Calculated properties

We ran DFT (r2SCAN) on Ir3ReLu2 (space group P63/mmc) and found that its current spin polarization (I_maj − I_min)/(I_maj + I_min) is 0.00 %, its min. plasma freq. over all directions is 2.69 eV, its ħω_p (largest principal component) is 6.16 eV, its ρλ product is 10.5 10⁻¹⁶ Ω m², its best-axis ρλ product is 5.1 10⁻¹⁶ Ω m² and its ρ × λ (worst-case axis) is 22.3 10⁻¹⁶ Ω m².
When AlGa24In7N32 (space group P-43m) is calculated with r2SCANh, the calculated energy band gap is 2.2 eV.
We ran r2SCAN+rVV10 on CoLiAs (space group P4/nmm) and found that its formation energy from the elements is -0.5 eV per atom.
When zinc in an interstitial position in Ni5B2 (space group C2/c) is calculated with DFT (r2SCAN) (remark: with one B atom pushed out of its site, with the framework broken), the binding energy for single-Zn insertion is -2.12 eV.
When chalcopyrite InAuTe2 is calculated with r2SCAN+rVV10, the crystal density is 7.18 g cm⁻³, the decomposition energy ΔEd (compound minus competing phases) is 41 meV atom⁻¹ and the atomisation energy per atom is 3.11 eV per atom.
We ran the study of a defect (r2SCAN, against HSE06's band edges) on Mn on Sc's site in La3Sc5O12 (space group Ia-3d) and found that its mid-gap defect formation energy in the most favourable chemical-potential limit is 0.13 eV.
When CoMnO4 (space group Pmc21) (scheme: MBD-FI, parts: layers) is calculated with HSE06+MBD-FI (on r2SCAN+U+rVV10's structures), the E_exf (HSE06+MBD-FI) is 16.3 meV/Å^2.
When Cd3TeS2 (space group Cmc21) is calculated with hybrid DFT (HSE06), the calculated energy band gap is 1.9 eV.
When Y24Cu7MoO48 (space group P1) is calculated with r2SCAN+U, the average volume per atom is 13 A^3/atom.
When Th3Ge2 (space group P4/mbm) is calculated with DFT (r2SCAN), the elongation ratio of the Wulff shape is 1, the ECS flatness is 1, the surface area fraction of the dominant form on the equilibrium crystal shape is 33 %, the mean surface energy of the equilibrium morphology is 1.32 J/m2, the formation energy of a 5-nanometer particle is -0.476 eV per atom and the sphericity (Wulff construction) is 0.96.
We ran a search for hops corrected in HSE06 (with a learned potential, which alone relaxed some or all structures) on MnPd3O6 (space group Cmmm) and found that its lowest barrier to long-range interstitial Cu migration with the HSE06 hybrid functional is 1.021 eV.
When a neutral tin vacancy in Sn3AgLa3 (space group C2/m) (Sn-rich) is calculated with DFT (r2SCAN), the formation energy E_f is 2.0 eV.
When PmBr3 (space group P63/mmc) is calculated with r2SCAN+rVV10 (remark: 4f moments left out), the net magnetization is 0.0 Bohr magnetons per atom.
When Zn2Th2Te (space group R-3m) is calculated with RPBE, the hydrogen adsorption energy calculated with the RPBE functional is -0.58 eV.
We ran RPBE on the (001) surface of DyTiSi (space group P4/nmm) (remark: on (001), next to Dy, Si and Ti) and found that its final-state energy EFS for N2 dissociation (adjacent fragments, RPBE) is -1.12 eV.
We ran DFT (r2SCAN) on Y2SrO (space group R-3m) and found that its formation energy of the most stable exchange antisite pair is 0.24 eV.